Computed values

## HfSi (hafnium silicide) [Cmcm], (001)-oriented surface
DFT-r2SCAN results
E_surf: 1.93 J m-2

## Nb5Te4 (niobium telluride) [I4/m], (210)-oriented surface
DFT-r2SCAN results
remark: perhaps lowered by a distortion
E_surf: 0.40 J m-2

## CaCdSn intermetallic [P-62m], (20-21)-oriented surface
DFT-r2SCAN results
E_surf: 0.76 J m-2

## Sc4GaO (scandium gallium oxide) [Cmcm], (010)-oriented surface
DFT-r2SCAN results
E_surf: 1.12 J m-2

## YGe2 [Cmmm], (061) surface
DFT-r2SCAN results
E_surf: 0.74 J m-2

## Ca3ZnO [Imma], (100) surface
DFT-r2SCAN results
E_surf: 0.72 J m-2

## TeF6(120) [Pnma]
r2SCAN+rVV10 results
E_surf: 0.13 J m-2

## CdMn4Se8 [F-43m], (311) surface
DFT-r2SCAN results
E_surf: 0.33 J m-2

## MnNi2In4 intermetallic [P4/mmm], (113)-oriented surface
DFT-r2SCAN results
E_surf: 1.08 J m-2

## DyTiSbO6(211) [Pna2_1]
DFT-r2SCAN results
remark: may be polar
E_surf: 1.62 J m-2

## ScNiSi (scandium nickel silicide) [Pnma], (201)-oriented surface, without spin polarization
DFT-r2SCAN results
E_surf: 1.83 J m-2

## ScTe5 (scandium telluride) [Cmcm], (041)-oriented surface
r2SCAN+D4 results
E_surf: 0.20 J m-2

## Co(SCN)2(001) [C2/m]
DFT-r2SCAN results
E_surf: 0.03 J m-2

## Zr9Mo4Co [P63/mmc], (10-10) surface, no spin
DFT-r2SCAN results
E_surf: 2.03 J m-2

## CaSnN2 (calcium tin nitride) [Pna2_1], (110)-oriented surface
DFT-r2SCAN results
E_surf: 1.33 J m-2

## Sr3Ga8 [Immm], (013) surface
DFT-r2SCAN results
E_surf: 0.78 J m-2

## AgGaTe2 [I-42d], (102) surface
DFT-r2SCAN results
E_surf: 0.31 J m-2

## SrPtAs (strontium platinum arsenide) [P2_13], (502)-oriented surface
r2SCAN+rVV10 results
remark: perhaps lowered by a distortion
E_surf: 0.93 J m-2

## Li2Cu3 intermetallic [P-1], (010)-oriented surface
DFT-r2SCAN results
E_surf: 0.98 J m-2

## NbBe2 intermetallic [P6_3/mmc], (10-10)-oriented surface
r2SCAN+rVV10 results
E_surf: 2.73 J m-2

## CuCd2InS4 (copper cadmium indium sulfide) [I-42m], (110)-oriented surface
r2SCAN+rVV10 results
E_surf: 0.62 J m-2

## Cu6Zn2Ge [P-1], (001) surface
DFT-PBEsol results
E_surf: 1.09 J m-2

## TbAl2Ge2 [P-3m1], (10-13) surface
r2SCAN+rVV10 results
E_surf: 0.93 J m-2

## Cs2SnSe3 (cesium tin selenide) [C2/m], (11-1)-oriented surface
r2SCAN+rVV10 results
E_surf: 0.19 J m-2